With r2SCAN+rVV10, we obtain for rock-salt BaS (600 K) a lattice thermal conductivity of 3.7 W/(m K), an isotopically pure lattice thermal conductivity of 3.7 W/(m K), a lattice thermal conductivity in 100 nm grains of 2.1 W/(m K), a lattice thermal diffusivity of 3.0 mm²/s, an isochoric heat capacity of 1.26 MJ/(m³ K) and a heat capacity weighted anharmonic linewidth percent of frequency of 5.9. Calculations on monoclinic Cd2ZnTe3 (cadmium zinc telluride) (space group #9) (300 K) with r2SCAN+rVV10 yield a lattice thermal conductivity of 4.0 W/(m K), an isotopically pure lattice thermal conductivity of 4.0 W/(m K), a lattice thermal conductivity in 100 nm grains of 1.9 W/(m K), a lattice thermal diffusivity of 3.2 mm²/s, an isochoric heat capacity of 1.25 MJ/(m³ K) and a heat capacity weighted anharmonic linewidth percent of frequency of 1.9.